* reaction 0.04255 W(s) + WO2Cl2(g) → 0.03191 W17O47(s) + 1/2 WOCl4(g): rev-vdW-DF2 (remark: this method missed its lab check, putting depositions too far uphill) reaction energy without zero-point or thermal corrections -0.89 eV, ΔG at 200 °C with each gas at 1 bar -0.32 eV, ΔG at 300 °C with each gas at 1 bar -0.20 eV, ΔG at 400 °C with each gas at 1 bar -0.09 eV
* reaction 31 NiCp2(g) + 12 SiCl4(g) + 55 H2(g) → Ni31Si12(s) + 62 CpH(g) + 48 HCl(g): optB88-vdW//rev-vdW-DF2 (remark: this method missed its lab check, putting depositions too far uphill) reaction energy without zero-point or thermal corrections -9.79 eV, ΔG at 200 °C with each gas at 1 bar -19.08 eV, ΔG at 300 °C with each gas at 1 bar -21.93 eV, ΔG at 400 °C with each gas at 1 bar -24.49 eV
* reaction Ru(EtCp)2(g) + 1/2 [AlCl3]2(g) + 13/2 H2(g) → RuAl(s) + 7 C2H4(g) + 3 HCl(g): optB88-vdW//rev-vdW-DF2 (remark: this method missed its lab check, putting depositions too far uphill) reaction energy without zero-point or thermal corrections 4.73 eV, ΔG at 200 °C with each gas at 1 bar 2.70 eV, ΔG at 300 °C with each gas at 1 bar 2.18 eV, ΔG at 400 °C with each gas at 1 bar 1.68 eV
* molybdenum film growth reaction MoO₂I₂(g) + 3 CH₃OH(g) → Mo(s) + 3 HCHO(g) + 2 H₂O(g) + 2 HI(g): r2SCAN+rVV10//rev-vdW-DF2 (remark: this method missed its lab check, putting depositions too far uphill) reaction energy without zero-point or thermal corrections 4.40 eV, ΔG at 200 °C with each gas at 1 bar 1.99 eV, ΔG at 300 °C with each gas at 1 bar 1.59 eV, ΔG at 400 °C with each gas at 1 bar 1.19 eV
* reaction RhCp(CO)2(g) + 2 Al(C2H5)3(g) → RhAl(s) + AlCp(g) + 6 C2H4(g) + 2 CO(g) + 3 H2(g): RPBE//rev-vdW-DF2 (remark: this method missed its lab check, putting depositions too far uphill) reaction energy without zero-point or thermal corrections 4.58 eV, ΔG at 200 °C with each gas at 1 bar -1.96 eV, ΔG at 300 °C with each gas at 1 bar -3.12 eV, ΔG at 400 °C with each gas at 1 bar -4.26 eV
* reaction WCl6(g) + 5 SiH3CH3(g) → WSi2(s) + 3 SiCl2(g) + 15/2 H2(g) + 5 CH3(g): rev-vdW-DF2 (remark: this method missed its lab check, putting depositions too far uphill) reaction energy without zero-point or thermal corrections 10.40 eV, ΔG at 200 °C with each gas at 1 bar 3.38 eV, ΔG at 300 °C with each gas at 1 bar 2.11 eV, ΔG at 400 °C with each gas at 1 bar 0.84 eV
* reaction Ir(C2H4)2Cp(g) + 5/2 H2(g) → Ir(s) + 9/2 C2H4(g): optB88-vdW//rev-vdW-DF2 (remark: this method missed its lab check, putting depositions too far uphill) reaction energy without zero-point or thermal corrections -0.33 eV, ΔG at 200 °C with each gas at 1 bar -1.30 eV, ΔG at 300 °C with each gas at 1 bar -1.55 eV, ΔG at 400 °C with each gas at 1 bar -1.79 eV
* reaction CH3CH2I(g) → C(s) + CH4(g) + HI(g): r2SCAN+rVV10//rev-vdW-DF2 (remark: not checked against measurements) reaction energy without zero-point or thermal corrections -0.23 eV, ΔG at 200 °C with each gas at 1 bar -0.91 eV, ΔG at 300 °C with each gas at 1 bar -1.02 eV, ΔG at 400 °C with each gas at 1 bar -1.12 eV
* the reaction 3 Rh(CH2CHCH2)(CO)2(g) + 4 SiH3CH3(g) → Rh3Si4(s) + 13/3 CH3CHCH2(g) + 6 CO(g) + 13/2 H2(g): rev-vdW-DF2 (remark: this method missed its lab check, putting depositions too far uphill) reaction energy without zero-point or thermal corrections -0.86 eV, ΔG at 200 °C with each gas at 1 bar -7.12 eV, ΔG at 300 °C with each gas at 1 bar -8.30 eV, ΔG at 400 °C with each gas at 1 bar -9.48 eV
* reaction 3 IrCl(CO)3(g) + 13/6 Si3H8(g) → Ir3Si5(s) + 3/2 SiCl2(g) + 9 CO(g) + 26/3 H2(g): r2SCAN+rVV10//rev-vdW-DF2 (remark: this method missed its lab check, putting depositions too far uphill) reaction energy without zero-point or thermal corrections -0.36 eV, ΔG at 200 °C with each gas at 1 bar -8.99 eV, ΔG at 300 °C with each gas at 1 bar -10.59 eV, ΔG at 400 °C with each gas at 1 bar -12.20 eV
* reaction Pt(acac)2(g) + 2 SiH3Cl(g) → PtSi(s) + 2 CH3C(O)CHCCH2(g) + SiCl2(g) + 2 H2(g) + 2 H2O(g), acac: acetylacetonate: RPBE//rev-vdW-DF2 (remark: this method missed its lab check, putting depositions too far uphill) reaction energy without zero-point or thermal corrections 1.75 eV, ΔG at 200 °C with each gas at 1 bar -1.58 eV, ΔG at 300 °C with each gas at 1 bar -2.23 eV, ΔG at 400 °C with each gas at 1 bar -2.87 eV
* reaction Rh(EtCp)(cod)(g) + 81/4 O2(g) → Rh(s) + 15 CO2(g) + 21/2 H2O(g), cod: 1,5-cyclooctadiene: r2SCAN+rVV10//rev-vdW-DF2 (remark: this method missed its lab check, putting depositions too far uphill) reaction energy without zero-point or thermal corrections -82.59 eV, ΔG at 200 °C with each gas at 1 bar -84.91 eV, ΔG at 300 °C with each gas at 1 bar -85.48 eV, ΔG at 400 °C with each gas at 1 bar -86.07 eV
* reaction CoH(PF3)4(g) + 1/2 AlCl3(g) → Co(s) + 1/2 AlCl(g) + 4 PF3(g) + HCl(g): optB88-vdW//rev-vdW-DF2 (remark: this method missed its lab check, putting depositions too far uphill) reaction energy without zero-point or thermal corrections 3.78 eV, ΔG at 200 °C with each gas at 1 bar 0.47 eV, ΔG at 300 °C with each gas at 1 bar -0.15 eV, ΔG at 400 °C with each gas at 1 bar -0.77 eV
* the reaction Ru(EtCp)(dmpd)(g) + 14 NH3(g) → Ru(s) + 14 HCN(g) + 24 H2(g), dmpd: 2,4-dimethylpentadienyl: optB88-vdW//rev-vdW-DF2 (remark: this method missed its lab check, putting depositions too far uphill) reaction energy without zero-point or thermal corrections 29.27 eV, ΔG at 200 °C with each gas at 1 bar 8.98 eV, ΔG at 300 °C with each gas at 1 bar 5.91 eV, ΔG at 400 °C with each gas at 1 bar 2.77 eV
* reaction 2 Ru(dmbd)(CO)3(g) + 3 SiH4(g) → Ru2Si3(s) + 6 C2H2(g) + 6 CO(g) + 10 H2(g), dmbd: 2,3-dimethylbutadiene: rev-vdW-DF2 (remark: this method missed its lab check, putting depositions too far uphill) reaction energy without zero-point or thermal corrections 17.52 eV, ΔG at 200 °C with each gas at 1 bar 4.51 eV, ΔG at 300 °C with each gas at 1 bar 2.19 eV, ΔG at 400 °C with each gas at 1 bar -0.14 eV
* reaction Mo(C6H6)2(g) + 2 SiH3CH3(g) → MoSi2(s) + 2 C6H6(g) + C2H2(g) + 5 H2(g): optB88-vdW//rev-vdW-DF2 (remark: this method missed its lab check, putting depositions too far uphill) reaction energy without zero-point or thermal corrections 0.97 eV, ΔG at 200 °C with each gas at 1 bar -2.39 eV, ΔG at 300 °C with each gas at 1 bar -2.98 eV, ΔG at 400 °C with each gas at 1 bar -3.58 eV